Calculated properties

DFT (PBE) gives ordered Sn0.2Ge0.8 [R3m, no. 160] an E_f of 0.04 eV/atom.